Compound  Space group  System  Functional  Remark  Result  expt.
CsBiBr2  P4/mmm  (310) surface  r2SCAN  -  work function φ 3.38 eV  -
monoclinic InZn3Cu3  P21/m, #11  -  r2SCAN  -  E_f -0.09 eV per atom  -
SnC  P-3m1  -  r²SCAN+rVV10  the magnetic order is undecided  site magnetic moment (max.) 0.07 Bohr magnetons; magnetic polarization J 0.00 T; absolute value of the spin polarization at EF 2 %  -
γ-triphosphorus pentanitride  Imm2, #44  treated as non-magnetic  r²SCAN+rVV10  -  crystallographic density Dx 3.66 g/cm^3; cohesive energy 4.74 eV per atom  P3N5 (γ, Imm2): density = 3.65 g/cm³
Ni3RhSi4  Pm  -  r2SCAN  -  crystallographic density Dx 6.52 g/cm^3; ΔE vs. competing phases 4 meV atom⁻¹; cohesive energy 5.32 eV per atom; density of states at the Fermi energy 0.24 per eV per atom  -
rhombohedral VFeO3  R-3, #148  start: HSE06  DFT (HSE06)  -  HSE06 starting-point band gap for G0W0 1.65 eV  -
Sr8Ti5Re3O24  P-1  -  r²SCAN+U  -  crystallographic density Dx 6.42 g/cm^3; ΔE vs. competing phases 14 meV atom⁻¹  -
monoclinic PdP2S4  P21/c, #14  treated as non-magnetic  r²SCAN+rVV10  -  average volume per atom 21.7 Å³ per atom  -
tetragonal Hg5Pd6Ni  P4/mmm, #123  -  r2SCAN  -  total magnetic moment per atom 0.06 μ_B/atom  -
rhombohedral Tc3FeCu3LaO12  R-3, #148  -  r²SCAN+U  -  crystallographic density Dx 6.75 g/cm^3; ΔE vs. competing phases -10 meV atom⁻¹  -
tetragonal OsFeO4  I41md, #109  -  r²SCAN+U  -  crystallographic density Dx 8.06 g/cm^3; ΔE vs. competing phases 6 meV atom⁻¹  -
trigonal MnTiSc3P5  P3m1, #156  -  r²SCAN+rVV10  -  average volume per atom 17.3 Å³ per atom  -
triclinic NiAl3O8H4  P-1, #2  double counting: following, kelvin: 600  PBEsol+DMFT at 600 K, paramagnetic  -  DMFT bandgap Eg in the PM phase 0.9 eV; largest persistent on-site moment along one axis in the paramagnetic DMFT solution 1.00 Bohr magnetons; maximum DMFT instantaneous local moment √⟨m_z²⟩ 1.34 Bohr magnetons  -
orthorhombic Nb2AsP  Pmn21, #31  -  PBEsol  -  compression modulus 161 GPa  -
Ni4GeSi3  Pm  -  r2SCAN  -  average volume per atom 12.2 Å³ per atom  -
trigonal Mo3N4  P-3m1, #164  -  r2SCAN  -  average volume per atom 10.6 Å³ per atom  -